Calculated properties

HISS predicts that Mo4S5Se2Te [Pm] has a calculated VBM–CBM gap of 1.56 eV.
PBEsol predicts that mu-phase Fe6Ta7 has a calculated VBM–CBM gap of 0.00 eV.
HSE06 predicts that rhombohedral GaAl5AsP5 [R3] has a calculated VBM–CBM gap of 2.52 eV.
HSEsol predicts that a (110) thin film of AlRhRuNb (about 8 Å thick, with Ga for the outermost Al) has a calculated VBM–CBM gap of 0.00 eV.
HISS gives the monoclinic ordered Hf0.5Ti0.5Ni(010) surface [P2_1/m] (4.0 Å film) a calculated VBM–CBM gap of 0.00 eV.
r²SCAN+rVV10 predicts that the (11-20) surface of LiCrSe2 [R-3m] (11.0 Å film) has a calculated VBM–CBM gap of 0.24 eV.
LDA predicts that rhombohedral Ga3AlAuCu3Zr4 [R3m] has a calculated VBM–CBM gap of 0.00 eV.
PBEsol gives a (10-11) film of Fe3SnGe (about 8 Å thick (on the ordered crystal's own axes), with Ru for the outermost Fe) a calculated VBM–CBM gap of 0.00 eV.